compound	system	functional	remark	shift in adsorption energy vs. the clean surface (positive if weaker) [eV]
NH$_{3}$ on acac-precovered Rh(211) (1.7 acac/nm²)	1.78 nm² cell, acac: acetylacetonate	rev-vdW-DF2	this method missed its lab check on clean surfaces; the clean surface's cell may differ in width	-0.16
CH$_{3}$CH(CH$_{3}$)OH on the TMM-covered Ru(0001) surface (2.9 TMM nm⁻²)	1.02 nm² cell, tmm: trimethylenemethane	RPBE//rev-vdW-DF2	the same calculation in rev-vdW-DF2 missed its lab check on clean surfaces; it binds differently on the clean surface	0.13
CH3CH2O adsorbed on Mo(110) precovered with 1.7 PhEt per nm²	1.75 nm² cell, PhEt: ethylbenzene	RPBE//rev-vdW-DF2	the same calculation in rev-vdW-DF2 missed its lab check on clean surfaces; the search may have missed a lower arrangement of the layer; the clean surface's cell may differ in width	0.36